First-principles data

[DFT (r2SCAN)] C2Cr2V [No. 63]: current spin polarisation (positive for majority spin) = 0.0 %, smallest unscreened plasma frequency for any polarisation direction = 1.84 eV, largest principal value of the plasma frequency tensor = 3.30 eV, ρλ = 17.1 10⁻¹⁶ Ω m², ρ0λ along the optimal transport axis = 11.0 10⁻¹⁶ Ω m², highest ρλ among the transport axes = 29.9 10⁻¹⁶ Ω m²
[r²SCAN+rVV10] HfTaPb5Te [P4/nmm]: density = 11.30 g/cm3, signed distance to the hull of all other phases (positive above) = 33 meV/atom, cohesive energy of the solid = 4.30 eV atom⁻¹, density of states at the Fermi level = 0.48 per eV per atom
[DFT (r2SCAN)] C3KPtSb [No. 164]: cell volume per atom = 18.1 Å^3/atom
[PBEsol+DMFT at 600 K with a fixed double counting] D03 Fe3Ge, double counting: fixed, kelvin: 600: share of the density of states projected onto magnetic ions at the poorer gap edge in dynamical mean-field theory (0 if there is no gap or a wide band sets it) = 0.0 %
[r²SCAN, harmonic] LiNi4Sn5 [P-6m2]: minimum optical phonon frequency at q = 0 (r2SCAN, imaginary given as negative) = 63 cm^-1, highest Γ-point phonon frequency without LO-TO splitting (r2SCAN) = 390 cm^-1, minimum r2SCAN phonon frequency at cell-doubling zone-boundary points (negative if imaginary) = 34 cm^-1, softest unstable phonon frequency calculated with the r2SCAN functional (negative, or 0 if there is none) = 0 cm^-1, upper limit of the r2SCAN phonon spectrum = 399 cm^-1, r²SCAN mean phonon frequency = 167 cm^-1
[DFT (r2SCAN)] B2C2Pr [No. 127]: E_form = -0.49 eV atom⁻¹
[r²SCAN with spin-orbit coupling] MgIn2Te4 [I-4]: fraction of the CBM spin texture along a single axis (r2SCAN) = 50 %, CB-edge spin splitting Δc from r2SCAN = 1 meV, VB-edge spin splitting Δv from r2SCAN = 2 meV, energy separation between the valence-band maximum and the split-off band in r2SCAN = 0.783 eV, r2SCAN Rashba coefficient αR at the CBM = 0.18 eV Å
[DFT (r2SCAN)] LaPa3O9 [P3m1]: static dielectric constant κ = 24.6